With HSE06 on r2SCAN geometries, we obtain for a Zn atom (bonded to 4 O; 2.74 Å from the defect) at an O vacancy (charge +2; the missing O was bonded to 1 In and 3 Zn; nearest metals Zn at 2.0 Å, In at 2.2 Å, Zn at 2.4 Å, Zn at 2.7 Å and Zn at 3.3 Å) in amorphous InGaZnO4 (remark: such values missed their lab check; a learned potential made the glass; includes a lasting rearrangement of the glass) a C_Q (e²qQ/h) of ⁶⁷Zn of -17.7 MHz.

Calculations on a Zn atom (bonded to 4 O at 1.88 to 2.13 Å) in amorphous mixed oxide of indium, gallium and zinc in the atomic proportions 2:1:2 (sample 1, generated by quenching, no defect introduced) with r2SCAN (remark: such values missed their lab check; a learned potential made the glass; the sign means little, as η is near 1) yield a C_Q (e²qQ/h) of ⁶⁷Zn of 41.3 MHz and a η (EFG) of 0.91.